| compound | symmetry | case | method | remark | result |
|---|---|---|---|---|---|
| Nb5Te4 | I4/m, tetragonal | r2SCAN lattice parameters and atomic positions | HSE06 + Boltzmann transport with a constant relaxation time | the same calculation in r2SCAN missed its lab check on Hall coefficients for a constant mean free path; the mean Hall coefficient's sign depends on the scattering that is assumed | ordinary weak-field Hall coefficient at 295 K (negative if electron-like) (field along a) -1.60 ×10⁻¹⁰ m³/C; ordinary weak-field Hall coefficient at 295 K (negative if electron-like) (field along c) -4.68 ×10⁻¹⁰ m³/C; ordinary weak-field Hall coefficient at 295 K (negative if electron-like) (averaged over directions) -2.62 ×10⁻¹⁰ m³/C |
| InPt2Y | P63/mmc, hexagonal | r2SCAN lattice parameters and atomic positions | LAK + Boltzmann transport with a constant relaxation time | the same calculation in r2SCAN missed its lab check on Hall coefficients for a constant mean free path; the mean Hall coefficient's sign depends on the scattering that is assumed | ordinary weak-field Hall coefficient at 295 K (negative if electron-like) (field along a) -0.483 ×10⁻¹⁰ m³/C; ordinary weak-field Hall coefficient at 295 K (negative if electron-like) (field along c) 2.00 ×10⁻¹⁰ m³/C; ordinary weak-field Hall coefficient at 295 K (negative if electron-like) (averaged over directions) 0.344 ×10⁻¹⁰ m³/C |
| ScPtIn | P-62m | r2SCAN structure | HSE06 + Boltzmann transport with a constant mean free path | the same calculation in r2SCAN missed its lab check; so anisotropic that a polycrystal's value can lie far from the mean | ordinary weak-field Hall coefficient at 295 K (negative if electron-like) (field along a) 0.252 ×10⁻¹⁰ m³/C; ordinary weak-field Hall coefficient at 295 K (negative if electron-like) (field along c) 9.90 ×10⁻¹⁰ m³/C; ordinary weak-field Hall coefficient at 295 K (negative if electron-like) (averaged over directions) 3.47 ×10⁻¹⁰ m³/C |
| C15b Be5Au | - | r2SCAN lattice parameters and atomic positions | HSE06 + Boltzmann transport with a constant relaxation time | the same calculation in r2SCAN missed its lab check on Hall coefficients for a constant mean free path | ordinary weak-field Hall coefficient at 295 K (negative if electron-like) -1.19 ×10⁻¹⁰ m³/C |
| La2TeI2 | R-3m | r2SCAN structure | HSE06 + Boltzmann transport with a constant mean free path | the same calculation in r2SCAN missed its lab check; without dispersion, so weakly bound layers or chains may lie too far apart; the mean Hall coefficient's sign depends on the scattering that is assumed; so anisotropic that a polycrystal's value can lie far from the mean; numerically unsure, as it hardly conducts in one direction | ordinary weak-field Hall coefficient at 295 K (negative if electron-like) (field along a) -17.8 ×10⁻¹⁰ m³/C; ordinary weak-field Hall coefficient at 295 K (negative if electron-like) (field along c) -9.49 ×10⁻¹⁰ m³/C; ordinary weak-field Hall coefficient at 295 K (negative if electron-like) (averaged over directions) -15.1 ×10⁻¹⁰ m³/C |
| InHg10Ba3 | Immm, orthorhombic | crystal structure from r²SCAN, cell edges a, b, c in order of increasing length | HSE06 + Boltzmann transport with a constant relaxation time | the same calculation in r2SCAN missed its lab check on Hall coefficients for a constant mean free path; a component's sign depends on the scattering that is assumed | ordinary weak-field Hall coefficient at 295 K (negative if electron-like) (field along a) 1.49 ×10⁻¹⁰ m³/C; ordinary weak-field Hall coefficient at 295 K (negative if electron-like) (field along b) -0.052 ×10⁻¹⁰ m³/C; ordinary weak-field Hall coefficient at 295 K (negative if electron-like) (field along c) -5.42 ×10⁻¹⁰ m³/C; ordinary weak-field Hall coefficient at 295 K (negative if electron-like) (averaged over directions) -1.33 ×10⁻¹⁰ m³/C |
| PtNbGe | Pnma, orthorhombic | r2SCAN-optimized geometry with lattice parameters b < a < c | HSE06 + Boltzmann transport with a constant relaxation time | the same calculation in r2SCAN missed its lab check on Hall coefficients for a constant mean free path | ordinary weak-field Hall coefficient at 295 K (negative if electron-like) (field along a) -4.80 ×10⁻¹⁰ m³/C; ordinary weak-field Hall coefficient at 295 K (negative if electron-like) (field along b) -7.78 ×10⁻¹⁰ m³/C; ordinary weak-field Hall coefficient at 295 K (negative if electron-like) (field along c) -1.77 ×10⁻¹⁰ m³/C; ordinary weak-field Hall coefficient at 295 K (negative if electron-like) (averaged over directions) -4.78 ×10⁻¹⁰ m³/C |
| Ni3B | Pnma, orthorhombic | r2SCAN-relaxed structure, c < a < b | r²SCAN + Boltzmann transport with a constant relaxation time | this method missed its lab check on Hall coefficients for a constant mean free path; a component's sign depends on the scattering that is assumed | ordinary weak-field Hall coefficient at 295 K (negative if electron-like) (field along a) 0.170 ×10⁻¹⁰ m³/C; ordinary weak-field Hall coefficient at 295 K (negative if electron-like) (field along b) -0.430 ×10⁻¹⁰ m³/C; ordinary weak-field Hall coefficient at 295 K (negative if electron-like) (field along c) -2.00 ×10⁻¹⁰ m³/C; ordinary weak-field Hall coefficient at 295 K (negative if electron-like) (averaged over directions) -0.753 ×10⁻¹⁰ m³/C |
| InAg2Mg | Fm-3m, cubic | r2SCAN lattice parameters and atomic positions | LAK + Boltzmann transport with a constant relaxation time | the same calculation in r2SCAN missed its lab check on Hall coefficients for a constant mean free path; the lattice has imaginary phonons at 295 K in one or more functionals | ordinary weak-field Hall coefficient at 295 K (negative if electron-like) 1.57 ×10⁻¹⁰ m³/C |
| YCBr | C2/m, monoclinic | r2SCAN-optimized geometry with lattice parameters b < a < c | LAK + Boltzmann transport with a constant relaxation time | the same calculation in r2SCAN missed its lab check on Hall coefficients for a constant mean free path; without dispersion, so weakly bound layers or chains may lie too far apart; so anisotropic that a polycrystal's value can lie far from the mean; numerically unsure, as it hardly conducts in one direction | ordinary weak-field Hall coefficient at 295 K (negative if electron-like) (averaged over directions) -2.10 ×10⁻¹⁰ m³/C |
| CuTi5Sb3 | P63/mcm, hexagonal | r2SCAN lattice parameters and atomic positions | LAK + Boltzmann transport with a constant mean free path | the same calculation in r2SCAN missed its lab check; so anisotropic that a polycrystal's value can lie far from the mean | ordinary weak-field Hall coefficient at 295 K (negative if electron-like) (field along a) 5.91 ×10⁻¹⁰ m³/C; ordinary weak-field Hall coefficient at 295 K (negative if electron-like) (field along c) -13.7 ×10⁻¹⁰ m³/C; ordinary weak-field Hall coefficient at 295 K (negative if electron-like) (averaged over directions) -0.611 ×10⁻¹⁰ m³/C |
| La2Cu2In | P4/mbm | r2SCAN structure | HSE06 + Boltzmann transport with a constant relaxation time | the same calculation in r2SCAN missed its lab check on Hall coefficients for a constant mean free path; the mean Hall coefficient's sign depends on the scattering that is assumed | ordinary weak-field Hall coefficient at 295 K (negative if electron-like) (field along a) -1.56 ×10⁻¹⁰ m³/C; ordinary weak-field Hall coefficient at 295 K (negative if electron-like) (field along c) 0.430 ×10⁻¹⁰ m³/C; ordinary weak-field Hall coefficient at 295 K (negative if electron-like) (averaged over directions) -0.894 ×10⁻¹⁰ m³/C |
| PbHgCa | P63/mmc, hexagonal | r2SCAN lattice parameters and atomic positions | r²SCAN + Boltzmann transport with a constant mean free path | this method missed its lab check | ordinary weak-field Hall coefficient at 295 K (negative if electron-like) (field along a) -2.03 ×10⁻¹⁰ m³/C; ordinary weak-field Hall coefficient at 295 K (negative if electron-like) (field along c) -7.15 ×10⁻¹⁰ m³/C; ordinary weak-field Hall coefficient at 295 K (negative if electron-like) (averaged over directions) -3.73 ×10⁻¹⁰ m³/C |
| NiSi | Pmmn, orthorhombic | crystal structure from r²SCAN, cell edges a, b, c in order of increasing length | LAK + Boltzmann transport with a constant relaxation time | the same calculation in r2SCAN missed its lab check on Hall coefficients for a constant mean free path; the mean Hall coefficient's sign depends on the scattering that is assumed | ordinary weak-field Hall coefficient at 295 K (negative if electron-like) (field along a) 3.00 ×10⁻¹⁰ m³/C; ordinary weak-field Hall coefficient at 295 K (negative if electron-like) (field along b) -0.497 ×10⁻¹⁰ m³/C; ordinary weak-field Hall coefficient at 295 K (negative if electron-like) (field along c) 1.87 ×10⁻¹⁰ m³/C; ordinary weak-field Hall coefficient at 295 K (negative if electron-like) (averaged over directions) 1.46 ×10⁻¹⁰ m³/C |
| rock-salt ZrAs | - | - | PBEsol + Boltzmann transport with electron-phonon scattering | the same calculation in r2SCAN missed its lab check on Hall coefficients for a constant mean free path; the lattice has imaginary phonons at 295 K in one or more functionals; the phonons aren't converged | ordinary weak-field Hall coefficient at 295 K (negative if electron-like) -1.85 ×10⁻¹⁰ m³/C; phonon-limited Hall mobility at 295 K 4.9 cm²/(V s) |
| Ga2NiSc | Cmcm, orthorhombic | r²SCAN meta-GGA geometry, axes labelled b, c, a from longest to shortest | LAK + Boltzmann transport with a constant mean free path | the same calculation in r2SCAN missed its lab check | ordinary weak-field Hall coefficient at 295 K (negative if electron-like) (field along a) 1.42 ×10⁻¹⁰ m³/C; ordinary weak-field Hall coefficient at 295 K (negative if electron-like) (field along b) 6.04 ×10⁻¹⁰ m³/C; ordinary weak-field Hall coefficient at 295 K (negative if electron-like) (field along c) 2.65 ×10⁻¹⁰ m³/C; ordinary weak-field Hall coefficient at 295 K (negative if electron-like) (averaged over directions) 3.37 ×10⁻¹⁰ m³/C |
| hexagonal NiSb | - | r2SCAN lattice parameters and atomic positions | PBEsol + Boltzmann transport with a constant relaxation time | the same calculation in r2SCAN missed its lab check on Hall coefficients for a constant mean free path; the mean Hall coefficient's sign depends on the scattering that is assumed | ordinary weak-field Hall coefficient at 295 K (negative if electron-like) (field along a) 0.638 ×10⁻¹⁰ m³/C; ordinary weak-field Hall coefficient at 295 K (negative if electron-like) (field along c) -0.867 ×10⁻¹⁰ m³/C; ordinary weak-field Hall coefficient at 295 K (negative if electron-like) (averaged over directions) 0.136 ×10⁻¹⁰ m³/C |
| LuAgSn | P-62m | r2SCAN structure | r²SCAN with spin–orbit coupling + Boltzmann transport with a constant relaxation time | the same calculation in r2SCAN missed its lab check on Hall coefficients for a constant mean free path; so anisotropic that a polycrystal's value can lie far from the mean | ordinary weak-field Hall coefficient at 295 K (negative if electron-like) (field along a) -24.0 ×10⁻¹⁰ m³/C; ordinary weak-field Hall coefficient at 295 K (negative if electron-like) (field along c) 74.3 ×10⁻¹⁰ m³/C; ordinary weak-field Hall coefficient at 295 K (negative if electron-like) (averaged over directions) 8.81 ×10⁻¹⁰ m³/C |
| Ni5La2B4 | C2/m, monoclinic | r2SCAN-optimized geometry with lattice parameters b < c < a | HSE06 + Boltzmann transport with a constant mean free path | the same calculation in r2SCAN missed its lab check; so anisotropic that a polycrystal's value can lie far from the mean | ordinary weak-field Hall coefficient at 295 K (negative if electron-like) (averaged over directions) -1.86 ×10⁻¹⁰ m³/C |
| LaNiAsO | P4/nmm | r2SCAN structure | HSE06 + Boltzmann transport with a constant relaxation time | the same calculation in r2SCAN missed its lab check on Hall coefficients for a constant mean free path; the mean Hall coefficient's sign depends on the scattering that is assumed; so anisotropic that a polycrystal's value can lie far from the mean; numerically unsure, as it hardly conducts in one direction | ordinary weak-field Hall coefficient at 295 K (negative if electron-like) (field along a) -2.54 ×10⁻¹⁰ m³/C; ordinary weak-field Hall coefficient at 295 K (negative if electron-like) (field along c) -1.09 ×10⁻¹⁰ m³/C; ordinary weak-field Hall coefficient at 295 K (negative if electron-like) (averaged over directions) -2.06 ×10⁻¹⁰ m³/C |
| PdBiSe | P213, cubic | r2SCAN lattice parameters and atomic positions | r²SCAN + Boltzmann transport with a constant relaxation time | this method missed its lab check on Hall coefficients for a constant mean free path; the mean Hall coefficient's sign depends on the scattering that is assumed | ordinary weak-field Hall coefficient at 295 K (negative if electron-like) -6.13 ×10⁻¹⁰ m³/C |
| half-Heusler MgNiSb | F-43m | - | r²SCAN + Boltzmann transport with electron-phonon scattering | this method missed its lab check on Hall coefficients for a constant mean free path | ordinary weak-field Hall coefficient at 295 K (negative if electron-like) 1.93 ×10⁻¹⁰ m³/C; phonon-limited Hall mobility at 295 K 23 cm²/(V s) |
| ZnLi2Si | P63/mmc, hexagonal | r2SCAN lattice parameters and atomic positions | LAK + Boltzmann transport with a constant relaxation time | the same calculation in r2SCAN missed its lab check on Hall coefficients for a constant mean free path; so anisotropic that a polycrystal's value can lie far from the mean | ordinary weak-field Hall coefficient at 295 K (negative if electron-like) (field along a) -30.4 ×10⁻¹⁰ m³/C; ordinary weak-field Hall coefficient at 295 K (negative if electron-like) (field along c) 13.6 ×10⁻¹⁰ m³/C; ordinary weak-field Hall coefficient at 295 K (negative if electron-like) (averaged over directions) -15.7 ×10⁻¹⁰ m³/C |
| Al2BaGe2 | I4/mmm, tetragonal | r2SCAN lattice parameters and atomic positions | r²SCAN + Boltzmann transport with a constant relaxation time | this method missed its lab check on Hall coefficients for a constant mean free path | ordinary weak-field Hall coefficient at 295 K (negative if electron-like) (field along a) 4.94 ×10⁻¹⁰ m³/C; ordinary weak-field Hall coefficient at 295 K (negative if electron-like) (field along c) -2.07 ×10⁻¹⁰ m³/C; ordinary weak-field Hall coefficient at 295 K (negative if electron-like) (averaged over directions) 2.60 ×10⁻¹⁰ m³/C |